Mg₄SnSiO₈ (No. 156), uniaxial [1-100] strain of +2%
functional: HSE06
calculated band gap: 4.8 eV

Au₂Ag₆Bi (No. 71)
functional: r2SCAN
volume: 19 Å³ per atom

corundum-type Ti₂O₃ (No. 167), uniaxial [1-100] strain of +1.5%
functional: r2SCAN
unit-cell edge length a: 5.156 Å
cell parameter along the c axis: 13.72 Å
ρ_calc: 4.578 g/cc
mean nearest-neighbor separation: 2.016 Å
min. O–1NN distance: 2.013 Å
d_max from O to its first coordination shell: 2.076 Å
measured: unstrained Ti2O3 (corundum, R-3c): a = 5.149, c = 13.642 Å (298 K); unstrained Ti2O3 (trigonal, R-3c): density 4.6 g/cm³

Li2MnGeSe4 (I-42m), spins 120° spiral
functional: HSE06
calculated band gap: 2.4 eV

WTa₅Al₂ (No. 115)
functional: HISS
average DOS within approximately ±0.2 eV of the Fermi level: 0.918 states/eV per atom

Sc₃Ir₂Cd₃ (No. 189)
functional: LDA
formation enthalpy: -0.6 eV per atom

Ag4Cl2IBr (Ama2)
functional: GFN1-xTB (tight binding)
volume: 31 Å³ per atom

NbCd₃ (No. 221)
functional: LDA
average DOS within approximately ±0.2 eV of the Fermi level: 0.441 states/eV per atom
Fermi-surface average of vF: 4.633 10⁵ m/s

Fe₆PtNi (No. 123), P4/mmm ordered phase, 33% dissimilar pairs
functional: MS-B86bl
remark: doubtful: it includes the strain energy of another functional's geometry
energy per atom referenced to the Fm-3m atomic arrangement: -49.57 meV/atom

AsSe (No. 14), uniaxial [010] strain of +2%, laterally clamped
functional: HSE06+D3(BJ)
calculated smallest direct gap: 2.282 eV

URhP₂ (No. 129)
functional: PBEsol
calculated band gap: 0.0 eV

V2GaC (P63/mmc), +1.2% biaxial strain in the (10-10) plane
functional: r2SCAN
average DOS within approximately ±0.2 eV of the Fermi level: 0.579 states/eV per atom
strain energy Es: 4.205 meV/atom
average in-plane stress (tensile positive): 4.695 GPa

Ba₂IrC₆ (No. 225)
functional: HSE06
average DOS within approximately ±0.2 eV of the Fermi level: 0.681 states/eV per atom

Sr₂Rh₄NiP₃ (No. 115)
functional: PBEsol
magnetic moment: 0.0 μ_B/atom

In2Ga2AsSb3 (P4mm)
functional: r2SCAN
formation enthalpy: 0.0 eV per atom

Na₂UO₃ (No. 12)
functional: MACE-MPA-0+D3(BJ) (machine-learned potential)
shear modulus (VRH average): 45.59 GPa
E_VRH: 113.5 GPa
VRH Poisson's ratio: 0.245
longitudinal wave velocity of the polycrystalline aggregate: 4.515 km/s
polycrystalline transverse sound velocity: 2.623 km/s
θD from the mean sound velocity: 360.7 K

Rb₂HgSe₂ (No. 12)
functional: evGW0@r2SCAN
calculated smallest direct gap: 3.463 eV

Mn2AlGaN (P4/mmm)
functional: PBEsol
VRH Poisson's ratio: 0.311
longitudinal wave velocity of the polycrystalline aggregate: 5.478 km/s
polycrystalline transverse sound velocity: 2.872 km/s
θD from the mean sound velocity: 423.1 K

C₄H₁₁NO₂ (No. 14), pressure: 3 GPa
functional: r2SCAN+D3(BJ)
average electron effective mass: 1.20 m_0

β-KrF₂
functional: HSE06+D3
calculated band gap: 5.3 eV

YBiO4 (I41/amd), -2.4% biaxial strain in the (001) plane, other dimensions held
functional: HSE06
calculated band gap: 2.5 eV

BaSrAl4O8 (P-31m)
functional: SevenNet-l3i5 (machine-learned potential)
shear modulus (VRH average): 46.58 GPa
E_VRH: 119.7 GPa
elastic tensor component C11: 180.2 GPa
elastic tensor component C12: 86.30 GPa
elastic tensor component C13: 45.57 GPa
elastic tensor component C33: 136.8 GPa

TiCr2AlC2 (P63/mmc)
functional: PBEsol+SOC
magnetic moment: 0.3 μ_B/atom

NaSnF₂Br (No. 11), at the lattice parameters of NaSnF₂Cl
functional: r2SCANh
calculated smallest direct gap: 4.310 eV

NaAg₃HfTe₄ (No. 215), uniaxial [001] strain of +0.8%
functional: r2SCAN
volume: 33 Å³ per atom

In₂Sb₂STe₅, sheet, at the lattice parameters of Bi₂Sb₂STe₅
functional: PBEsol
mean nearest-neighbor separation: 2.852 Å
separation of the outermost nuclei along the surface normal: 6.873 Å
average In-site bond length (6 nearest neighbors): 2.913 Å

YCr₂AlO₆ (No. 146), R3 ordered phase, 12% dissimilar pairs
functional: HSEsol
remark: not the ground state
maximum local spin moment: 2.627 μB

FeCo₃Si₂ (No. 12), C2/m ordered phase, 47% dissimilar pairs
functional: PBEsol
volume: 11 Å³ per atom

CuNCO (No. 8), uniaxial [010] strain of +3.6%, laterally clamped
functional: r2SCAN+rVV10
calculated band gap: 2.4 eV

Mg₅HgSTe₅ (No. 25)
functional: MVS
average electron effective mass: 0.27 m_0

WTa₅Ti₂ (No. 115)
functional: MACE-MPA-0 (machine-learned potential)
remark: without LO-TO splitting
highest Γ-point phonon frequency: 204 1/cm

HfZrSeO₅ (No. 6)
functional: rev-vdW-DF2
remark: without LO-TO splitting
highest Γ-point phonon frequency: 869 1/cm